Computed values

GLLB-SC run on Xe (xenon) in P63/mmc, no. 194 finished: conduction-band effective mass = 0.48 mₑ